- ordered Ta0.25Nb0.75P [C2, no. 5]: PBEsol ω_max(Γ) of the simulation cell 410.1 cm⁻¹, enthalpy of mixing ΔH_mix from the I41md end members NbP and TaP -1.102 meV per atom
- ordered GeSe0.5S0.5, free-standing 2D crystal: LDA ω_max(Γ) of the simulation cell 314.9 cm⁻¹, mixing energy relative to isostructural GeSe and GeS sheets 7.146 meV per atom
- V3Nb [Fm-3m, no. 225]: PET-OMAD-S (machine-learned potential) ω_max(Γ) of the simulation cell 262.9 cm⁻¹, enthalpy of mixing ΔH_mix with respect to pure Im-3m vanadium and Im-3m niobium 46.51 meV per atom
- ordered Hf0.25Zr0.75O2 [I-42m, no. 121]: PBE ω_max(Γ) of the simulation cell 688.5 cm⁻¹, enthalpy of mixing ΔH_mix from the P42/nmc end members ZrO2 and HfO2 0.614 meV per atom
- zinc-blende InAs [F-43m]: PET-OMat-S+D3(BJ) (machine-learned potential) ω_max(Γ) of the simulation cell 208.8 cm⁻¹
- Ga3In2AlSb6 [C222, no. 21]: SevenNet-0 (machine-learned potential) ω_max(Γ) of the simulation cell 203.8 cm⁻¹, enthalpy of mixing ΔH_mix from the C222 end members InGaSb2 and AlGaSb2 -7.075 meV per atom
- ordered Na0.5Li0.5Cl [P4/mmm, no. 123]: rev-vdW-DF2 ω_max(Γ) of the simulation cell 224.7 cm⁻¹
- Al4Y3LaO12 [Im-3m, no. 229]: MACE-MPA-0 (machine-learned potential) ω_max(Γ) of the simulation cell 767.7 cm⁻¹